Simulation summary

1. a-In–Ga–Zn–O with cation ratio In:Ga:Zn = 3:1:2, In atom (bonded to 5 O at 2.03 to 2.28 Å), defect-free quenched configuration #6: LAK on r²SCAN geometries (remark: such values missed their lab check, which had only other elements; a learned potential made the glass) ¹¹⁵In quadrupole coupling C_Q (eQV_zz/h) -318 MHz
2. a-In–Ga–Zn–O with cation ratio In:Ga:Zn = 3:1:1, In atom (bonded to 5 O; 3.26 Å from the defect) at an O vacancy holding two H (charge 0; as two H on metals; the missing O was bonded to 3 In and 1 Ga; nearest metals Ga at 1.8 Å, In at 2.3 Å, In at 2.7 Å, In at 2.7 Å and In at 3.4 Å): DFT-r2SCAN (remark: such values missed their lab check, which had only other elements; a learned potential made the glass) ¹¹⁵In quadrupole coupling C_Q (eQV_zz/h) 153 MHz, EFG asymmetry parameter η 0.71
3. amorphous InGaZnO4 quenched at 270 K/ps, In atom (bonded to 6 O at 2.08 to 2.37 Å), defect-free quenched configuration #6: LAK on r²SCAN geometries (remark: such values missed their lab check, which had only other elements; a learned potential made the glass) ¹¹⁵In quadrupole coupling C_Q (eQV_zz/h) 206 MHz
4. a-In–Ga–Zn–O with cation ratio In:Ga:Zn = 2:1:1, In atom (bonded to 5 O at 2.03 to 2.34 Å), defect-free quenched configuration #6: LAK on r²SCAN geometries (remark: such values missed their lab check, which had only other elements; a learned potential made the glass) ¹¹⁵In quadrupole coupling C_Q (eQV_zz/h) -337 MHz
5. amorphous In-Zn mixed oxide with a molar In-to-Zn ratio of 5:1, In atom (bonded to 5 O; 3.11 Å from the defect) at interstitial H (charge -1; as H on metal; nearest metals In at 1.8 Å, In at 2.6 Å, In at 2.7 Å, In at 3.0 Å and In at 3.1 Å): HSE06 on r²SCAN geometries (remark: such values missed their lab check, which had only other elements; a learned potential made the glass; usually not the lowest form at this charge) ¹¹⁵In quadrupole coupling C_Q (eQV_zz/h) -283 MHz
6. a-In–Ga–Zn–O with cation ratio In:Ga:Zn = 3:2:1, In atom (bonded to 4 O; to 5 O without the defect; 2.71 Å from the defect) at an O vacancy holding one H (charge +1; as H on metal; the missing O was bonded to 2 In, 1 Ga and 1 Zn; nearest metals Ga at 1.9 Å, Zn at 2.5 Å, In at 2.7 Å, In at 3.1 Å and In at 3.6 Å): HSE06 on r²SCAN geometries (remark: such values missed their lab check, which had only other elements; a learned potential made the glass) ¹¹⁵In quadrupole coupling C_Q (eQV_zz/h) -412 MHz
7. amorphous-phase In2O3, In atom (bonded to 5 O at 2.08 to 2.31 Å), defect-free quenched configuration #3: HSE06 on r²SCAN geometries (remark: such values missed their lab check, which had only other elements; a learned potential made the glass) ¹¹⁵In quadrupole coupling C_Q (eQV_zz/h) -239 MHz
8. amorphous In-Zn mixed oxide with a molar In-to-Zn ratio of 1:1, In atom (bonded to 6 O at 2.15 to 2.39 Å), defect-free quenched configuration #1: HSE06 on r²SCAN geometries (remark: such values missed their lab check, which had only other elements; a learned potential made the glass) ¹¹⁵In quadrupole coupling C_Q (eQV_zz/h) 154 MHz
9. amorphous In-Ga mixed oxide with a molar In-to-Ga ratio of 3:1, In atom (bonded to 6 O at 2.14 to 2.24 Å), defect-free quenched configuration #4: DFT-r2SCAN (remark: such values missed their lab check, which had only other elements; a learned potential made the glass) ¹¹⁵In quadrupole coupling C_Q (eQV_zz/h) -102 MHz, EFG asymmetry parameter η 0.85
10. a-In–Ga–Zn–O with cation ratio In:Ga:Zn = 1:1:4, In atom (bonded to 6 O; 3.86 Å from the defect) at interstitial H (charge -1; as H on metal; nearest metals In at 1.8 Å, Ga at 2.4 Å, Zn at 2.6 Å, Zn at 2.7 Å and Ga at 3.3 Å): HSE06 on r²SCAN geometries (remark: such values missed their lab check, which had only other elements; a learned potential made the glass; usually not the lowest form at this charge) ¹¹⁵In quadrupole coupling C_Q (eQV_zz/h) 95 MHz
11. amorphous In-Ga-Zn oxide (In:Ga:Zn = 1:3:2), In atom (with a share of the trapped electrons; neighbours O at 2.19, 2.23, 2.35, 2.45 and 2.55 Å; nearest metal Zn at 2.72 Å; 2.04 Å from the defect) at an O vacancy (charge 0; the missing O was bonded to 1 In, 1 Ga and 1 Zn; nearest metals Zn at 1.7 Å, In at 2.0 Å, Ga at 2.6 Å, Zn at 3.2 Å and Ga at 3.6 Å): LAK on r²SCAN geometries (remark: such values missed their lab check, which had only other elements; a learned potential made the glass) ¹¹⁵In quadrupole coupling C_Q (eQV_zz/h) 356 MHz, EFG asymmetry parameter η 0.31
12. a-In–Ga–Zn–O with cation ratio In:Ga:Zn = 5:1:3, In atom (bonded to 6 O; 2.59 Å from the defect) at interstitial H (charge -1; as a hydroxyl; nearest metals Zn at 2.4 Å, Ga at 2.5 Å, In at 2.6 Å, In at 2.7 Å and In at 2.8 Å): DFT-r2SCAN (remark: such values missed their lab check, which had only other elements; a learned potential made the glass; metals trap two of the electrons, and in HSE06 such forms are almost never as stable as charge +1) ¹¹⁵In quadrupole coupling C_Q (eQV_zz/h) 186 MHz, EFG asymmetry parameter η 0.43